DFT results

NaMoW₂Se₃ (P2₁/m) / r2SCAN / average Na-site bond length (12 nearest neighbors): 3.417 angstrom